Calculated properties

optB88-vdW//r²SCAN+rVV10 gives the reaction O-H* + SiH2(NEt2)2 → O-SiH2(NEt2)* + HNEt2 (SiH2(NEt2)2 = bis(diethylamino)silane) on amorphous SiO2 with 4.1 OH per 100 Å² of surface (1.45 nm² periodic slab model) (remark: not checked against measurements; one patch of a glass that a learned potential made; the reference surface relaxed to a lower form; the slab has a lower form) a reaction energy (from the separated reactants to the adsorbed products) of -1.66 eV, a reaction energy (from the separated reactants to the separated products) of -0.97 eV and a desorption energy of the gaseous product of 0.70 eV.